Calculated properties

r2SCAN gives CaCu2AlS4 [I-42m, no. 121] a ΔHf of -1.09 eV per atom. r²SCAN+rVV10 predicts that BaPoS3 [Pnma, no. 62] has a ΔHf of -1.08 eV per atom.